rev-vdW-DF2 predicts that the band of the Si-H stretch of SiH bonded to two Cl and Si (one mode per cell) at the reacting site after the step SiHCl3(g) → SiHCl2* + Cl* (at two bonded surface atoms (bare Si and bare Si)) on Si(110) with adsorbed H covering the rest of the surface (cell area 1.3 nm²) (remark: the product may have lower forms) has a harmonic wavenumber of 2180 cm-1.
rev-vdW-DF2 gives the band of the wag of NH2 bonded to Mo (mixed with the Mo-N stretch of NH2 bonded to Mo; one mode per cell) at the reacting site after the step O-MoCl4* + NH3 → O-MoCl3(NH2)* + HCl (earlier: MoCl5 binds at O-H and loses Cl as HCl) on hydroxylated α-cristobalite SiO2(101) (single silanols, 4.9 OH/nm²) (cell area 1.6 nm²) (remark: such values missed their lab check in r2SCAN+rVV10; the product may have lower forms; less sure, as it couples to atoms that were held) a harmonic wavenumber of 705 cm-1.
r²SCAN+rVV10 gives the band of the antisymmetric N-H stretch of hydrogen-bonded NH2 bonded to Hf and Si (one mode per cell) at the reacting site before the step N-HfCl3* + NH3 → N-HfCl2(NH2)* + HCl (earlier: HfCl4 binds at N-H and loses Cl as HCl) on β-Si3N4(0001) functionalized with NH2 at 6.0/nm² and NH at 6.0/nm² (cell area 1.5 nm²) (remark: such values missed their lab check in r2SCAN+rVV10) a harmonic wavenumber of 3468 cm-1 and a harmonic wavenumber with D in place of H of 2549 cm-1.